aluminium nitride, Zn incorporated on the Al sublattice adjacent to Ge incorporated on the Al sublattice, charge -1, spin 1/2, about C1 symmetry, nucleus: Zn with 4 N at 2.01 to 2.06 Å, part of the defect, 3.24 Å from the atom with the most spin / r2SCAN on HSE06 geometries (remark: this charge is never the stable one; the isotropic part lacks core polarization) / isotropic ⁶⁷Zn hyperfine coupling a: 0.55 MHz / axial ⁶⁷Zn hyperfine coupling b (A∥ = a + 2b): 0.06 MHz
zinc(II) oxide, Os incorporated on the Zn sublattice, charge +3, spin 1/2, about Cs symmetry, nucleus: Zn with 4 O at 1.95 to 2.08 Å, 3.43 Å from the atom with the most spin / r2SCAN on HSE06 geometries (remark: the isotropic part lacks core polarization) / isotropic ⁶⁷Zn hyperfine coupling a: 9.12 MHz / axial ⁶⁷Zn hyperfine coupling b (A∥ = a + 2b): 0.97 MHz
α-Al2O3 (R-3c), Ga on Al's site next to Zn on Al's site, charge 0, spin 1/2, about C1 symmetry, nucleus: Zn with 5 O at 1.91 to 2.16 Å, part of the defect, 2.26 Å from the atom with the most spin / HSE06 (remark: HSE06, which gave the structure, may spread the hole too far; the isotropic part lacks core polarization) / isotropic ⁶⁷Zn hyperfine coupling a: -33.8 MHz / axial ⁶⁷Zn hyperfine coupling b (A∥ = a + 2b): 8.29 MHz
InGaZnO4 (P2/m), Li on Zn's site next to interstitial F, Ga and Zn ordered in rows, charge -1, spin 1/2, about C1 symmetry, nucleus: Zn with 5 O at 1.97 to 2.12 Å, 2.12 Å from the atom with the most spin / PBEsol on HSE06 geometries (remark: the isotropic part lacks core polarization) / isotropic ⁶⁷Zn hyperfine coupling a: -15.4 MHz / axial ⁶⁷Zn hyperfine coupling b (A∥ = a + 2b): 2.10 MHz
bixbyite indium sesquioxide (Ia-3), Zn incorporated on the In sublattice adjacent to N incorporated on the O sublattice, charge +3, spin 1/2, on the In site with 6 O at a mean 2.19 Å, about C1 symmetry, nucleus: Zn with 1 N at 1.93 Å and 3 O at 1.93 to 1.95 Å, part of the defect, 1.93 Å from the atom with the most spin / r2SCAN on HSE06 geometries (remark: the isotropic part lacks core polarization) / isotropic ⁶⁷Zn hyperfine coupling a: 12.2 MHz / axial ⁶⁷Zn hyperfine coupling b (A∥ = a + 2b): 5.43 MHz
monoclinic ZrO2 (P21/c), Zn on Zr's site, charge -1, spin 1/2, about C1 symmetry, nucleus: Zn with 3 O at 2.00 to 2.05 Å, part of the defect, 2.6 Å from the atom with the most spin / r2SCAN on HSE06 geometries (remark: this charge is never the stable one; the isotropic part lacks core polarization) / isotropic ⁶⁷Zn hyperfine coupling a: -12.8 MHz / axial ⁶⁷Zn hyperfine coupling b (A∥ = a + 2b): 1.29 MHz